Computed values

Ga<sub>8</sub>Cd<sub>3</sub> [Immm] was studied in PET-OMat-S (machine-learned potential), where its volume per atom equals 21.7 Å3/atom.
Within GW (G₀W₀@PBEsol), half-Heusler SnPdHf [F-43m] is found to have a computed energy band gap of 0.69 eV.
Within DFT-LDA, CaZn<sub>2</sub>AsBi [P3m1] is found to have a density of states N(E) averaged over approximately E<sub>F</sub> ± 0.2 eV of 0.069 states/eV per atom.
Within r²SCAN, L12 Pd3Au [Pm-3m] (+2% biaxial strain in the (110) plane, other dimensions held) (remark: without LO-TO splitting) is found to have a maximum zone-center phonon frequency (no LO-TO splitting) of 181 cm^-1.
CdLi<sub>2</sub>SiS<sub>4</sub> [I-4] was studied in MACE-MPA-0 (machine-learned potential) (remark: without LO-TO splitting), where its maximum zone-center phonon frequency (no LO-TO splitting) equals 470 cm^-1.
SnInAg<sub>6</sub> [P4/mmm] was studied in BLYP (remark: doubtful), where its density of states N(E) averaged over approximately E<sub>F</sub> ± 0.2 eV equals 0.358 states/eV per atom.
NiMnBa<sub>2</sub>O<sub>6</sub> [P4/mmm] (uniaxial strain ε = +0.5% along [110]) was studied in GGA-PBE, where its density of states N(E) averaged over approximately E<sub>F</sub> ± 0.2 eV equals 0.949 states/eV per atom, its spin polarisation in the vicinity of the Fermi level equals 1.60 %, its maximum site-projected spin moment equals 2.392 Bohr magnetons, its E(ε) − E(0) equals 0.187 meV/atom and its uniaxial stress σ (positive in tension) equals 0.933 GPa.
AlNbTiC [P-3m1] was studied in PET-MAD-S 1.6 (machine-learned potential), where its volume per atom equals 14.2 Å3/atom.
RuScGe<sub>2</sub> [Fm-3m] was studied in r2SCAN+SOC, where its formation enthalpy equals -0.39 eV/atom.
Within GW (G₀W₀@PBE), InP (uniaxial strain ε = +1% along [111]) is found to have a computed energy band gap of 1.22 eV. When unstrained InP (zincblende, F-43m) is measured, the band gap is 1.34 eV (300 K).
ordered W<sub>0.5</sub>Mo<sub>0.5</sub>Co<sub>3</sub> [P-6m2] (uniaxial strain ε = +2% along [11-20]) was studied in RPBE, where its magnetization M equals 0.20 μB/atom.
Within HSE06@PBE, Zn<sub>2</sub>HgCdSe<sub>4</sub> [P3m1] is found to have a computed minimum direct energy gap of 0.877 eV.